With r2SCAN+D4, we obtain for the (010) surface plane of As3 Ge1 Si2 [Cm] a specific surface energy of 1.33 J/m2. With r2SCAN, we obtain for the (10-10) surface of Sc3Rh2In3 [P-62m] a specific surface energy of 1.25 J/m2. With r2SCAN, we obtain for the (10-13) surface plane of Hf2SnN MAX phase a specific surface energy of 1.36 J/m2. Calculations on the (111) surface plane of Ag2 Ge1 S3 Te1 Zn1 [Cm] with r2SCAN+rVV10 yield a specific surface energy of 0.51 J/m2. With r2SCAN+rVV10, we obtain for the (201) surface plane of S2 Sb2 Te1 [Pnma] a specific surface energy of 0.22 J/m2. With r2SCAN, we obtain for the (101) surface plane of L10 FeNi a specific surface energy of 2.34 J/m2. Calculations on the (10-10) surface plane of Hg1 La3 O2 [P-3m1] with r2SCAN yield a specific surface energy of 0.76 J/m2. Calculations on the (22-1) surface plane of N5 Zr8 [C2/m] with r2SCAN yield a specific surface energy of 2.08 J/m2. With r2SCAN, we obtain for the (111) surface plane of Ba8 O32 Ru1 Sr7 [P1] (remark: may be polar) a specific surface energy of 0.48 J/m2. Calculations on the (121) surface plane of alpha-magnesium orthogermanate with r2SCAN (remark: perhaps lowered by a distortion) yield a specific surface energy of 1.36 J/m2. With r2SCAN+rVV10, we obtain for the (20-1) surface plane of F56 I8 Mg1 Xe7 [C2/m] (remark: perhaps lowered by a distortion) a specific surface energy of 0.21 J/m2. With r2SCAN, we obtain for the (331) surface plane of Ag1 Pd1 Sc2 [Fm-3m] a specific surface energy of 1.31 J/m2. Calculations on the (101) surface plane of Al1 Cu1 S4 Zn2 [I-42m] with r2SCAN yield a specific surface energy of 0.64 J/m2. With r2SCAN, we obtain for the (201) surface plane of Co2 Zn1 Zr2 [P4/mbm] a specific surface energy of 1.80 J/m2. With r2SCAN, we obtain for the (10-17) surface plane of Sc2 Si1 Te1 [R-3m] a specific surface energy of 0.81 J/m2. Calculations on the (100) surface plane of Cu1 Pt2 Zr1 [Pmmn] with r2SCAN yield a specific surface energy of 1.72 J/m2. With r2SCAN, we obtain for the (010) surface of Cs12Hg11SnSb12Se36 [Cm] a specific surface energy of 0.18 J/m2. Calculations on the (114) surface plane of Al5 Co2 Ti1 [I4/mmm] with r2SCAN yield a specific surface energy of 1.88 J/m2. Calculations on the (001) surface plane of Rh1 Si1 Y2 [Amm2] with r2SCAN yield a specific surface energy of 0.97 J/m2. With r2SCAN, we obtain for the (11-22) surface plane of Ba3 Fe1 Nb2 O9 [P-3m1] (remark: may be polar) a specific surface energy of 1.17 J/m2. With r2SCAN, we obtain for the (010) surface plane of Co1 Th1 Y2 [Pnma] a specific surface energy of 1.11 J/m2. Calculations on the (12-32) surface plane of Ni1 Si64 [R-3m] (no spin) with r2SCAN yield a specific surface energy of 1.52 J/m2. Calculations on the (11-3) surface plane of O6 Ti1 Zr2 [P21/c] with r2SCAN yield a specific surface energy of 1.11 J/m2. With r2SCAN, we obtain for the (310) surface plane of Er3 Ga1 S6 [Pnnm] (remark: perhaps lowered by a distortion) a specific surface energy of 0.82 J/m2. With r2SCAN+rVV10, we obtain for the (102) surface plane of As2 S1 Te2 [C2/m] a specific surface energy of 0.25 J/m2. Calculations on the (10-1) surface plane of La2 N3 W1 [C2/m] with r2SCAN yield a specific surface energy of 1.31 J/m2. Calculations on the (130) surface plane of N4 Nb2 Th1 [Cmcm] with r2SCAN yield a specific surface energy of 1.22 J/m2. Calculations on the (100) surface of AgPN2 [I-42d] with r2SCAN+rVV10 yield a specific surface energy of 1.95 J/m2. Calculations on the (331) surface plane of C15 HoRh2 with r2SCAN yield a specific surface energy of 1.94 J/m2. Calculations on the (10-14) surface of SrCdO2 [R-3m] with r2SCAN+rVV10 yield a specific surface energy of 0.79 J/m2. With r2SCAN, we obtain for the (11-20) surface plane of Al1 Co4 Ge3 [R3] a specific surface energy of 1.59 J/m2. Calculations on the (100) surface plane of Be1 Li1 Pd2 [Fm-3m] with r2SCAN yield a specific surface energy of 1.53 J/m2.